{"compound": "MgTiO(BO3)", "space_group": "Pmc21", "method": "r2SCAN+U", "energy above the ground-state hull [meV/atom]": 0.0, "mass per unit volume [g cm⁻³]": 3.52}